Calculated properties

compound, system, theory, remark, (+/-) transition level below the conduction band [eV]
substitutional F at the O site in low-density amorphous InGaZnO₄ (ρ = 4.75 g/cm³), host O site with Ga/Zn/In/In neighbours originally at 1.88/2.01/2.26/2.45 Å, DD-PBE0, a learned potential made the glass; not checked against measurements; one site in one model, 0.50